Calculated properties

4H-CSi (P63mc, no. 186), beryllium-sulfur pair (Be(Si)–S(C)), 4H polytype, charge 0, on the C site with 4 Si at 1.89 Å and the Si site with 4 C at 1.89 to 1.90 Å, atom: Be with 3 C at 1.83 to 1.84 Å and 1 S at 2.12 Å, part of the defect; HSE06 ΔSCF on r2SCAN geometries (remark: such values missed their lab check, which had only other elements); ΔEB(Be 1s) relative to Be_Si (q = -2) 1.18 eV
beta-Ga2O3, beryllium-calcium pair (Be(Ga)–Ca(Ga)), charge 0, on the Ga site with 4 O at 1.84 to 1.87 Å and the Ga site with 6 O at 1.94 to 2.08 Å, atom: Be with 4 O at 1.57 to 1.72 Å, part of the defect; HSE06 ΔSCF on r2SCAN geometries (remark: such values missed their lab check, which had only other elements); ΔEB(Be 1s) relative to Be_Ga (q = -1) 0.98 eV